First-principles data

Formula & Theory & Shortest bond from adsorbate I to surface Rh [Å] & Shortest bond from adsorbate Si to surface Rh [Å] & Shortest bond from adsorbate C to surface Si [Å] & Shortest bond from adsorbate C to surface Rh [Å] & Longest I-Si bond length within the adsorbate [Å] & Si-C bond length within the adsorbate [Å] \\
\hline
cyclo[CH(SiI$_{2}$)CHCHCHCH] adsorbed on the Si-terminated (011) surface of MnP-type RhSi (b < a < c) & rev-vdW-DF2 & 2.93 & 2.32 & 1.94 & 2.41 & 2.62 & 1.92 \\